When the gas-phase dissociative electron attachment e⁻ + Hf(NMe2)2(NEtMe) → Hf(NMe2)(NEtMe)⁻ + NMe2 is calculated with PBE0-D3(BJ)//ωB97X-D3(BJ) (remark: not checked against measurements), the thermodynamic threshold energy at 0 K is 3.70 eV.
When the gas-phase dissociative electron attachment e⁻ + PH2(NMe2) → PH2 + NMe2⁻ is calculated with B2GP-PLYP-D3(BJ)//ωB97X-D3(BJ) (remark: not checked against measurements), the thermodynamic threshold energy at 0 K is 2.30 eV.
When the gas-phase ion-pair formation e⁻ + SiHMe2 → SiMe2⁺ + H⁻ + e⁻ is calculated with r2SCAN-D4//ωB97X-D3(BJ) (remark: not checked against measurements), the thermodynamic threshold energy at 0 K is 9.85 eV.
When the SFCl⁺ + F + 2e⁻ channel in electron ionization of gaseous SF2Cl is calculated with CCSD(T)//ωB97X-D3(BJ) (remark: not checked against measurements), the thermodynamic threshold energy at 0 K is 11.71 eV.
We ran CCSD(T)//ωB97X-D3(BJ) on the gas-phase ion-pair formation e⁻ + TiCpCl → TiCp⁺ + Cl⁻ + e⁻ (remark: not checked against measurements) and found that its thermodynamic threshold energy at 0 K is 7.57 eV.
We ran PBE0-D3(BJ)//ωB97X-D3(BJ) on the gas-phase dissociative ionization e⁻ + HfCp2(OH) → HfCp2⁺ + OH + 2 e⁻ (remark: not checked against measurements) and found that its thermodynamic threshold energy at 0 K is 10.64 eV.
When the gas-phase dissociative ionization e⁻ + CH2Cl → CHCl + H⁺ + 2 e⁻ is calculated with CCSD(T)//ωB97X-D3(BJ) (remark: not checked against measurements; a ground state's spin is unsure; spin-contaminated), the thermodynamic threshold energy at 0 K is 17.93 eV.
We ran ωB97M-V//ωB97X-D3(BJ) on the gas-phase dissociative ionization e⁻ + PhCN → Ph⁺ + CN + 2 e⁻ (parent molecule: benzonitrile) and found that its thermodynamic threshold energy at 0 K is 14.10 eV.
We ran PBE0-D3(BJ)//ωB97X-D3(BJ) on WH2⁻ formation by electron attachment to gas-phase WH3 with loss of a neutral hydrogen atom (remark: not checked against measurements) and found that its thermodynamic threshold energy at 0 K is 2.04 eV.
When the electron-induced loss of a singly charged fluorine cation from gas-phase SiF(NH2)2 leaving neutral Si(NH2)2 and 2 free electrons is calculated with CCSD(T)//ωB97X-D3(BJ) (remark: not checked against measurements), the thermodynamic threshold energy at 0 K is 21.86 eV.
When the gas-phase dissociative electron attachment e⁻ + i-Si4H10 → SiH(SiH3)2⁻ + SiH3 is calculated with PBE0-D3(BJ)//ωB97X-D3(BJ) (remark: not checked against measurements), the thermodynamic threshold energy at 0 K is 0.98 eV.
When the gas-phase ion-pair formation e⁻ + SiF2ClI → SiF2Cl⁺ + I⁻ + e⁻ is calculated with r2SCAN-D4//ωB97X-D3(BJ) (remark: not checked against measurements), the thermodynamic threshold energy at 0 K is 8.88 eV.
We ran r2SCAN-D4//ωB97X-D3(BJ) on the gas-phase dissociative electron attachment e⁻ + SnMe3(vinyl) → SnMe3⁻ + C2H3 (remark: not checked against measurements) and found that its thermodynamic threshold energy at 0 K is 1.49 eV.
We ran PBE0-D3(BJ)//ωB97X-D3(BJ) on the gas-phase ion-pair formation e⁻ + GaMe2(dmae) → GaMe(dmae)⁺ + CH3⁻ + e⁻ (dmae: 2-dimethylaminoethoxo) (remark: not checked against measurements) and found that its thermodynamic threshold energy at 0 K is 8.38 eV.
We ran r2SCAN-D4//ωB97X-D3(BJ) on SnCl(CO)⁻ formation by electron attachment to gas-phase SnCl2(CO) with loss of a neutral chlorine atom (remark: not checked against measurements) and found that its thermodynamic threshold energy at 0 K is 2.22 eV.
When the gas-phase dissociative ionization e⁻ + TiCpMe2 → TiCpMe⁺ + CH3 + 2 e⁻ is calculated with PBE0-D3(BJ)//ωB97X-D3(BJ) (remark: not checked against measurements), the thermodynamic threshold energy at 0 K is 8.58 eV.